r2SCAN ΔSCF on r2SCAN+rVV10 geometries run on bare Mo(110), surface Mo atom (bonded to 10 Mo, and to I of the adsorbate; level with the adsorbate-free surface's top heavy atom; one of 3 alike) beside reacted HI (split into I (on Mo) and H (on Mo)), coverage 0.89 per nm² (remark: its lab check passed, but had no case like this; other products may be lower) finished: core-level Mo 3d5/2 binding energy (from the Fermi level, calibrated to one measured line) = 227.68 eV, core-level Mo 3d5/2 binding-energy shift (relative to the substrate's own line) = -0.22 eV, initial-state part of the Mo 3d5/2 shift (relative to the substrate's own line) = -0.07 eV, final-state (screening) part of the Mo 3d5/2 shift (relative to the substrate's own line) = -0.15 eV
LDA run on cation-deficient wurtzite Al0.75Sc0.25N with 2.08% of cation sites vacant to compensate Hf on 6.25% of cation sites, film orientation (0001), 0% biaxial strain, single quasi-random Al32Sc12Hf3N48 supercell, mono-domain (remark: not checked against measurements) finished: piezoelectric constant e33 = 3.03 C/m², piezoelectric constant e31 = -0.76 C/m², piezoelectric constant e15 = -0.23 C/m², piezoelectric constant e31,f of a clamped film = -2.81 C/m²
r2SCAN+rVV10 run on polar orthorhombic (Pca21) ZrO2 with Ca on 3.12% of the cation sites and compensating vacancies on 1.56% of the O sites, (001) film at +1% biaxial strain, one quasi-random Zr31CaO63 cell finished: mean Born effective charge of Ca = 2.55 e, mean Born effective charge of Zr = 5.34 e, mean Born effective charge of O = -2.67 e
binary-encounter-Bethe (BEB) theory on Hartree-Fock orbitals with an ωB97M-V threshold run on gaseous FeBr2(CO)2, name: dibromodicarbonyliron (remark: not checked against measurements; Hartree-Fock's electronic state may differ from DFT's) finished: total electron-impact ionization cross section at 70 eV = 15.4 Å², total electron-impact ionization cross section at 100 eV = 15.1 Å², total electron-impact ionization cross section at 200 eV = 12.3 Å², total electron-impact ionization cross section at 500 eV = 7.44 Å², total electron-impact ionization cross section at 1000 eV = 4.59 Å²
detailed balance with unit sticking on r2SCAN+rVV10//rev-vdW-DF2 run on CH3Cl adsorbed on Si-terminated Mo5Si3(110) (remark: the same calculation in rev-vdW-DF2 missed its lab check on binding energies) finished: log10 of the desorption rate constant in s⁻¹ (200 °C) = 10.6, log10 of the desorption rate constant in s⁻¹ (300 °C) = 11.4, log10 of the desorption rate constant in s⁻¹ (400 °C) = 12.0
HSE06 on r2SCAN geometries run on non-crystalline In–Ga–Zn oxide with [In]:[Ga]:[Zn] = 2:1:2, H atom (neighbours Zn at 1.79 Å (which has 3 O), In at 1.96 Å (4 O), In at 2.42 Å (5 O); nearest O at 2.84 and 2.85 Å) at an O vacancy holding two H (charge +1; as two H on metals; the missing O was bonded to 3 In and 1 Zn; nearest metals In at 2.0 Å, Zn at 2.1 Å, In at 2.3 Å, In at 2.5 Å and Zn at 3.6 Å) (remark: a learned potential made the glass; the structure isn't a minimum in HSE06; this form is never the stable one in HSE06) finished: isotropic ¹H hyperfine coupling = 85.1 MHz, principal ¹H hyperfine value (smallest in size) = 82.4 MHz, principal ¹H hyperfine value (middle in size) = 82.9 MHz, principal ¹H hyperfine value (largest in size) = 89.9 MHz
LDA run on Mg-doped polar orthorhombic Hf0.5Zr0.5O2 (Pca2₁) with Mg on 3.12% of cation sites and charge-compensating vacancies on 1.56% of O sites, (111) film with εxx = εyy = -3% in the film plane, one Zr16Hf15MgO63 SQS supercell, all polar units switched together via the tetragonal phase (remark: not checked against measurements; the tetragonal structure is no minimum here, so the path may pass by others) finished: switching barrier = 26.1 meV per formula unit, energy of the reversed state relative to the start, with the dopants left in place = 14.1 meV per formula unit, spontaneous polarization (half the charge switched along c) = 54.5 μC/cm²
r2SCAN + T-matrix and Boltzmann transport run on bixbyite indium sesquioxide, H_i, 1E20 defects/cc, defect charge +1, free-carrier scattering off (remark: this method missed its lab check on dopants that give free carriers; the defect's scattering is probably a little low) finished: mean phonon-defect scattering rate from the force-constant change alone (0.5 THz) = 0.010 ns⁻¹, mean phonon-defect scattering rate from the force-constant change alone (1 THz) = 0.17 ns⁻¹, mean phonon-defect scattering rate from the force-constant change alone (1.5 THz) = 1.0 ns⁻¹, mean phonon-defect scattering rate from the force-constant change alone (2 THz) = 4.3 ns⁻¹, mean phonon-defect scattering rate from the force-constant change alone (3 THz) = 21 ns⁻¹, mean phonon-defect scattering rate from the force-constant change alone (4 THz) = 26 ns⁻¹
LAK on r2SCAN geometries run on amorphous InGaZnO4 (cooled at 3 K/ps), O atom (bonded to 1 In, 2 Ga and 1 Zn; 3.14 Å from the defect) at interstitial H (charge -1; as a hydroxyl; nearest metals Ga at 2.4 Å, Ga at 2.4 Å, In at 2.6 Å, In at 2.7 Å and In at 2.9 Å) (remark: such values missed their lab check; a learned potential made the glass; metals trap two of the electrons, and in HSE06 such forms are almost never as stable as charge +1) finished: quadrupole coupling C_Q of ¹⁷O = 3.08 MHz
r²SCAN run on cubic indium monoantimonide (InSb) [F-43m], slip by 1/2[110] on (001), cut between adjacent atomic planes with a spacing of 1.64 Å finished: slip vector length = 4.635 Å
r2SCAN+rVV10 run on a shorted capacitor of wurtzite Al0.67Sc0.33N (0001) between Al(111) electrodes, 8 cation planes thick, ordered alloy with zigzag chains of the rarer cation, fcc Al strained to fit the film, abrupt single-domain model, with 1/3 N added for each outermost cation at its top interface, polarized away from the top interface, at the interface that the polarization points toward (remark: not checked against measurements; an electrode reconstructed) finished: areal density of contacts from the film's Al to the electrode's Al = 3.6 per nm², shortest length of contacts from the film's Al to the electrode's Al = 2.75 Å, mean length of contacts from the film's Al to the electrode's Al = 2.75 Å, areal density of contacts from the film's Sc to the electrode's Al = 10.9 per nm², shortest length of contacts from the film's Sc to the electrode's Al = 3.06 Å, mean length of contacts from the film's Sc to the electrode's Al = 3.13 Å
rev-vdW-DF2//r2SCAN+rVV10 run on β-Si3N4(0001) with 6.0 NH2 and 6.0 NH per nm², reaction N-MoF5* + N2H4 → N-MoF4(NHNH2)* + HF (co-reactant's ligand exchange; following N-H* + MoF6 → N-MoF5* + HF; the grafted Mo is bonded to one N of the surface; one surface proton has also moved), 1.50 nm² cell (remark: r2SCAN+rVV10 missed its lab check on barriers; a higher saddle may lie on the way; the saddle covers only a later part of the step) finished: activation barrier (from the adsorbed state) = 0.49 eV, transition-state energy (relative to the separated reactants) = -0.12 eV, reverse barrier (from the adsorbed products) = 0.48 eV, overall barrier (largest rise from any state to a later one, desorption included) = 0.67 eV
GGA-PBEsol run on rutile TiO2 with 2 Y for Ti and 1 O vacancy in 8 formula units, lowest arrangement found, (110) film at +2% biaxial strain, space group Imm2, the ideal rutile cell's axes a ≤ b (remark: the same calculation in r2SCAN+rVV10 missed its lab check; for one orientation of the dopants; r2SCAN+rVV10 missed a lab check of how strain shifts anatase's soft mode; undoped rutile TiO2 comes out much too soft) finished: soft-mode frequency along a = 166 cm-1, soft-mode frequency along b = 166 cm-1, soft-mode frequency along c = 111 cm-1, soft-mode share of the ionic permittivity along a = 0.78, soft-mode share of the ionic permittivity along b = 0.78, soft-mode share of the ionic permittivity along c = 0.33
harmonic transition-state theory on r2SCAN+rVV10//rev-vdW-DF2 run on C6H6(ad) → cyclo-CCHCHCHCHCH(ad) + H(ad) on iridium (211) (remark: the same calculation in rev-vdW-DF2 missed its lab check on barriers) finished: log10 of the forward rate constant in s⁻¹ (200 °C) = 3.3, log10 of the forward rate constant in s⁻¹ (300 °C) = 5.1, log10 of the forward rate constant in s⁻¹ (400 °C) = 6.4, log10 of the backward rate constant in s⁻¹ (300 °C, per site at unit coverages) = 2.9, log10 of the reaction probability per collision from the gas (300 °C) = 0.0
r2SCAN+rVV10 run on lone scandium atom on a free-standing one-layer h-BN membrane with a 21.8° pentagon/heptagon tilt grain boundary of the B-B bonded type (remark: this method missed its lab check) finished: binding energy (at its deepest site, against the free atom, positive if bound) = 1.60 eV, energy relative to the free atom (at the transition state for passing through) = 1.70 eV, energy relative to bulk Sc (at its deepest site) = 2.60 eV, energy relative to bulk Sc (at the transition state for passing through) = 5.90 eV, energy relative to an adatom on the pristine sheet (at its deepest site) = -0.95 eV, energy relative to an adatom on the pristine sheet (at the transition state for passing through) = 2.35 eV
r2SCAN+rVV10 run on one Ru atom on substrate-free monolayer 1H-MoTe2 with one vacant Mo site, where the adatom comes to rest finished: Bader charge of Ru = -0.10 e, Hirshfeld moment of Ru = 0.00 μB, net spin moment = 0 μB, shortest Ru-Te distance = 2.59 Å